Compound & Space group & Functional & Net moment [μB/atom] \\
\hline
TiMnCoSn & F-43m & r2SCAN meta-GGA & 0.99 \\
Pt$_{2}$Co$_{3}$Nb$_{2}$ & C2/m, #12 & r2SCAN meta-GGA & 0.39 \\
Sr$_{5}$C$_{4}$S & Cm, #8 & r2SCAN meta-GGA & 0.00 \\
Ti$_{2}$Sr$_{2}$O$_{5}$ & Cmmm, #65 & r2SCAN+U & 0.00 \\
CuIrFe$_{2}$ & P4/mmm, #123 & r2SCAN meta-GGA & 0.00 \\
PtFeMg$_{2}$O$_{6}$ & R3, #146 & r2SCAN+U & 0.40 \\
RuFeTa$_{6}$ & I4/mmm, #139 & r2SCAN meta-GGA & 0.00 \\
InFe$_{3}$Sr$_{4}$O$_{12}$ & Im$\bar{3}$m, #229 & r2SCAN+U & 0.55 \\
Fe$_{3}$HfB$_{2}$ & P6/mmm, #191 & r2SCAN meta-GGA & 0.71 \\
TlNiRhCl6 & P312 & r2SCAN+U+rVV10 & 0.00 \\
Y3FeC4 & Immm & r2SCAN meta-GGA & 0.00 \\
Nb$_{6}$GdCl$_{18}$ & R$\bar{3}$, #148 & r2SCAN+rVV10 & 0.32 \\
PuMnLi$_{2}$Se$_{4}$ & P2/m, #10 & r2SCAN meta-GGA & 1.12 \\
Co$_{3}$Y$_{2}$Si & P6$_{3}$/mmc, #194 & r2SCAN meta-GGA & 0.59 \\
Fe$_{3}$B$_{7}$O$_{13}$I & R3c, #161 & r2SCAN+U & 0.00 \\
RbFe2I8 & C2/m & r2SCAN+U+rVV10 & 0.00 \\
Fe$_{2}$MnF$_{6}$ & P4$_{2}$/mnm, #136 & r2SCAN+U & 0.00 \\
ZnSc$_{2}$Y & Immm, #71 & r2SCAN meta-GGA & 0.00 \\
Rb3HgMn2Br9 & P-3m1 & r2SCAN+U+rVV10 & 0.00 \\
Ce$_{5}$Si$_{3}$ & I4/mcm, #140 & r2SCAN meta-GGA & 0.86 \\
NiCa$_{4}$Ba$_{2}$ & I4/mmm, #139 & r2SCAN meta-GGA & 0.06 \\
ordered Ta$_{0.25}$Nb$_{0.75}$Mn$_{2}$ & P1, #1 & r2SCAN meta-GGA & 0.04 \\
NbEuBa$_{2}$O$_{6}$ & Fm$\bar{3}$m, #225 & r2SCAN meta-GGA & 0.60 \\
Pd5Cu & Cmmm & r2SCAN meta-GGA & 0.11 \\
Ti3Co2Zn & P4/mmm & r2SCAN meta-GGA & 0.00 \\
Ca2MgMn2O8·2H2O & P-1 & r2SCAN+U & 0.00 \\
MnCo$_{8}$S$_{8}$ & Fm$\bar{3}$m, #225 & r2SCAN meta-GGA & 0.12 \\
Nb$_{2}$TaSe$_{4}$ & C2/m, #12 & r2SCAN meta-GGA & 0.00 \\
VTiCa$_{2}$O$_{6}$ & C2/m, #12 & r2SCAN+U & 0.00 \\
CuO$_{5}$Se & P2$_{1}$/c, #14 & r2SCAN meta-GGA & 0.00 \\
MoAmO$_{5}$ & P2$_{1}$/c, #14 & r2SCAN meta-GGA & 0.71 \\
SrCoP$_{2}$O$_{8}$ & C2/m, #12 & r2SCAN+U & 0.00 \\